{"formula": "NiAuSn4", "sg": "P4/mmm", "xc": "BEEF-vdW", "DOS within ~0.2 eV of EF [states/eV per atom]": 0.429}
{"formula": "Y8Ti", "case": "(100) film, approximately 10 Å thick, {110} in cubic notation, with scandium replacing the outermost yttrium", "xc": "r2SCAN", "DOS within ~0.2 eV of EF [states/eV per atom]": 1.872}
{"formula": "Co2AsTe2", "sg": "P63/mmc", "xc": "r2SCAN+rVV10", "DOS within ~0.2 eV of EF [states/eV per atom]": 0.470}
{"formula": "NbCu2", "sg": "P6/mmm", "case": "(11-20)-oriented surface, film 4.2 angstroms in thickness", "xc": "PBEsol", "DOS within ~0.2 eV of EF [states/eV per atom]": 1.231}
{"formula": "PtNiAl2", "case": "(110) film, thickness ≈ 8 Å", "xc": "HSEsol", "remark": "doubtful", "DOS within ~0.2 eV of EF [states/eV per atom]": 0.306}
{"formula": "MgRh4Ge6", "sg": "I-42m", "case": "(001) surface, 4.5 Å film", "xc": "HSE06", "remark": "doubtful", "DOS within ~0.2 eV of EF [states/eV per atom]": 0.409}
{"formula": "NbRh8", "sg": "I4/mmm", "xc": "HISS", "DOS within ~0.2 eV of EF [states/eV per atom]": 0.604}
{"formula": "MoReS2Te2", "sg": "Imm2", "case": "(110)-oriented surface, film 5.0 angstroms in thickness", "xc": "vdW-DF-cx", "DOS within ~0.2 eV of EF [states/eV per atom]": 0.348}
{"formula": "PrRuGe", "sg": "P4/nmm", "case": "(100) surface, 4.2 Å film", "xc": "BEEF-vdW", "DOS within ~0.2 eV of EF [states/eV per atom]": 2.296, "spin polarisation near the Fermi level [%]": 62.30, "largest local spin magnetic moment μ_spin [μ_B]": 2.019}
{"formula": "MgAgZn2", "sg": "I-4m2", "case": "(100) surface, 8.2 Å film", "xc": "HISS", "DOS within ~0.2 eV of EF [states/eV per atom]": 0.260}
{"formula": "MnFe3Co2", "sg": "Cmmm", "case": "(010)-oriented surface, film 11.9 angstroms in thickness", "xc": "r2SCAN", "DOS within ~0.2 eV of EF [states/eV per atom]": 0.661, "spin polarisation near the Fermi level [%]": -48.98, "largest local spin magnetic moment μ_spin [μ_B]": 3.266}
{"formula": "HfZrSn", "sg": "P-62m", "case": "(10-10)-oriented surface, film 13.3 angstroms in thickness", "xc": "TM", "DOS within ~0.2 eV of EF [states/eV per atom]": 0.899}
{"formula": "CaYPt4Sn2", "sg": "P-6m2", "case": "(11-20)-oriented surface, film 9.0 angstroms in thickness", "xc": "r2SCAN", "remark": "doubtful", "DOS within ~0.2 eV of EF [states/eV per atom]": 0.431}
{"formula": "TiCo", "sg": "Pnma", "xc": "PBEsol", "DOS within ~0.2 eV of EF [states/eV per atom]": 0.850}
{"formula": "CaNiGa4", "sg": "Pmma", "case": "(001)-oriented surface, film 6.8 angstroms in thickness", "xc": "BEEF-vdW", "remark": "doubtful", "DOS within ~0.2 eV of EF [states/eV per atom]": 0.641}
{"formula": "LaNiCuAl2", "sg": "P4/nmm", "case": "(100)-oriented surface, film 8.4 angstroms in thickness", "xc": "PBEsol", "DOS within ~0.2 eV of EF [states/eV per atom]": 0.705}
{"formula": "MgScS2", "sg": "R-3m", "xc": "r2SCAN", "DOS within ~0.2 eV of EF [states/eV per atom]": 0.425, "Fermi-surface average of vF [10⁵ m/s]": 4.602}
{"formula": "CuZn3Ga", "sg": "Cmcm", "case": "(100)-oriented surface, film 4.3 angstroms in thickness", "xc": "PBEsol", "DOS within ~0.2 eV of EF [states/eV per atom]": 0.380}
{"formula": "MgPtSn", "sg": "P-62m", "xc": "PBEsol", "DOS within ~0.2 eV of EF [states/eV per atom]": 0.319, "shear modulus (VRH average) [GPa]": 34.58, "E_Hill [GPa]": 93.29, "stiffness matrix element C11 [GPa]": 180.5, "stiffness matrix element C12 [GPa]": 100.2, "stiffness matrix element C13 [GPa]": 89.03}
{"formula": "GdVO3", "sg": "Pnma", "case": "(001)-oriented surface, film 10.5 angstroms in thickness", "xc": "PBEsol", "remark": "not the ground state", "DOS within ~0.2 eV of EF [states/eV per atom]": 0.670, "spin polarisation near the Fermi level [%]": 40.29, "largest local spin magnetic moment μ_spin [μ_B]": 6.875}
{"formula": "Y4Ga2N", "sg": "I4/mmm", "xc": "r2SCAN", "DOS within ~0.2 eV of EF [states/eV per atom]": 0.468}
{"formula": "Pd2AuSi4", "sg": "R-3m", "case": "(10-11) surface, 10.0 Å film", "xc": "r2SCAN", "DOS within ~0.2 eV of EF [states/eV per atom]": 0.305}
{"formula": "FeRh2Pt", "sg": "I-4m2", "case": "(100)-oriented surface, film 7.6 angstroms in thickness", "xc": "LDA", "DOS within ~0.2 eV of EF [states/eV per atom]": 1.429, "spin polarisation near the Fermi level [%]": -4.92, "largest local spin magnetic moment μ_spin [μ_B]": 3.034}
{"formula": "Pt2AuTe3", "sg": "P-3m1", "case": "(0001)-oriented surface, film 5.1 angstroms in thickness", "xc": "r2SCAN+SOC", "DOS within ~0.2 eV of EF [states/eV per atom]": 0.322}